Computed values

Task: estimate the DFT-r2SCAN result for NaCrP2S6 (Fdd2).
Answer: largest atomic magnetic moment 2.72 μ_B, saturation magnetisation μ_0M_s 0.15 T and energy by which FM order is favored over the best competing order 2 meV per magnetic atom

Q: What does DFT-HSE06 give for tetragonal MgV4O5 (I4/m)?
A: The largest atomic magnetic moment is 2.17 μ_B, the saturation magnetisation μ_0M_s is 0.00 T and the energy by which FM order is favored over the best competing order is -317 meV per magnetic atom.

Task: estimate the r2SCAN+U result for triclinic Sc2GaTiO6 (P1) (remark: the magnetic order is undecided).
Answer: largest atomic magnetic moment 0.68 μ_B, saturation magnetisation μ_0M_s 0.03 T and energy by which FM order is favored over the best competing order 0.0 meV per magnetic atom

Task: estimate the DFT-PBEsol result for Cr3Al3C (Fd-3m) (remark: the magnetic order is undecided).
Answer: largest atomic magnetic moment 0.23 μ_B, saturation magnetisation μ_0M_s 0.00 T, abs(P(EF)) 0.00 % and energy by which FM order is favored over the best competing order -1 meV per magnetic atom

Q: What does DFT-r2SCAN give for BaTiO (P4/nmm) (remark: the magnetic order is undecided)?
A: The largest atomic magnetic moment is 0.65 μ_B, the saturation magnetisation μ_0M_s is 0.31 T and the abs(P(EF)) is 21 %.

Task: estimate the r2SCAN+U result for monoclinic FePtInO5 (P2/m).
Answer: largest atomic magnetic moment 3.75 μ_B, saturation magnetisation μ_0M_s 0.00 T and energy by which FM order is favored over the best competing order -139 meV per magnetic atom

Task: estimate the DFT-r2SCAN result for Y2MnCoSi2 (P21/m).
Answer: largest atomic magnetic moment 3.66 μ_B, saturation magnetisation μ_0M_s 0.00 T, abs(P(EF)) 0.00 % and energy by which FM order is favored over the best competing order -39 meV per magnetic atom

Q: What does r2SCAN+rVV10 give for orthorhombic KBiTc2O6 (Pmn2_1)?
A: The largest atomic magnetic moment is 1.41 μ_B, the saturation magnetisation μ_0M_s is 0.00 T and the energy by which FM order is favored over the best competing order is -261 meV per magnetic atom.